Calculated properties

crystal  symmetry  case  functional  result
MnV2O7  C2, #5  element: Mg  r2SCAN+U  mean binding energy of Mg in the voids 6.28 eV per atom; mean voltage on filling with Mg 3.14 V; swelling on filling with Mg 9.4 %; energy above rivals once filled with Mg 6 meV per atom; mean voltage of filling it with Mg 3.14 V
vanadyl arsenate  Cc, #9  element: Mg  r2SCAN+U  average Mg binding energy at interstitial sites 5.25 eV per atom; average magnesium insertion voltage 2.62 V; volume expansion upon Mg insertion 2.9 %; incorporated Mg content x (atoms/f.u.) 1; ΔE vs. competing phases (Mg-filled host) 44 meV/atom